Task: estimate the r²SCAN+rVV10 result for Cs3La2NpTe6 (space group C2/m, monoclinic).
Answer: cesium 5p occupation number per atom 6.0, Cs 5p-band center vs. VBM (occupied states) -8.91 eV, lanthanum 5d occupation number per atom 1.8, lanthanum 4f occupation number per atom 0.2, La 4f-band center vs. VBM (occupied states) -1.32 eV and neptunium 6d occupation number per atom 1.9